Simulation summary

1. rhodium(III) iodide (space group C2/m, No. 12): r2SCAN+rVV10 E_exf 15.6 meV Å⁻², exfoliation energy 78 meV/atom, ionisation energy I of the free-standing layer 5.87 eV
2. C6H4Cl2N2NiO (space group P2/c, No. 13): r2SCAN+rVV10 E_exf 22.6 meV Å⁻², exfoliation energy 29 meV/atom, ionisation energy I of the free-standing layer 4.51 eV, monolayer electron affinity 3.46 eV